First-principles data

When monoclinic Cu4CdGe2S7 (space group Cc) is calculated with r2SCAN, the bulk modulus K is 77 GPa.
When monoclinic ZnAsS3 (space group C2/m) is calculated with r²SCAN+rVV10, the bulk modulus K is 36 GPa.